## Ta3NbN4 [#12]
SCAN results
remark: doubtful: it includes the strain energy of another functional's geometry
energy relative to the Imm2 ordering: 0.133 meV per atom

## Al2GaP3 [Cc]
GFN1-xTB (tight binding) results
energy relative to the Imm2 ordering: -0.221 meV per atom